Calculated properties

| compound | symmetry | system | method | result |
|---|---|---|---|---|
| Y2SnSe | I41/amd | 119Sn Mössbauer spectrum | r²SCAN+rVV10 | Sn isomer shift relative to CaSnO3 or SnO2 1.91 mm/s; Sn quadrupole splitting 0.03 mm/s |
| BaGe3O9Sn | P-6c2 | 119Sn Mössbauer spectrum | DFT-r2SCAN | Sn isomer shift relative to CaSnO3 or SnO2 -0.09 mm/s; Sn quadrupole splitting 0.06 mm/s; Vzz at the Sn nucleus -0.76 ×10²¹ V/m²; EFG asymmetry (Sn) 0.00 |
| La4Sn | Imma | 119Sn Mössbauer spectrum | DFT-r2SCAN | Sn isomer shift relative to CaSnO3 or SnO2 1.76 mm/s; Sn quadrupole splitting 0.15 mm/s; Vzz at the Sn nucleus -1.74 ×10²¹ V/m²; EFG asymmetry (Sn) 0.56 |
| SnF4 | Cmmm | 119Sn Mössbauer spectrum | r²SCAN+rVV10 | Sn isomer shift relative to CaSnO3 or SnO2 -0.10 mm/s; Sn quadrupole splitting 2.17 mm/s; Vzz at the Sn nucleus -23.3 ×10²¹ V/m²; EFG asymmetry (Sn) 0.89 |